1. Ni$_{2}$PdPtFe$_{6}$ (#99), biaxially strained by -3% in the (001) plane: DFT (PBEsol) magnetic moment per atom 1.78 μB per atom
2. ordered GeS$_{1.5}$Se$_{0.5}$, isolated sheet: hybrid DFT (HSE06) computed smallest valence-to-conduction band gap at the same k-point 1.071 eV, reciprocal of the direction-averaged inverse hole effective mass 0.263 m_0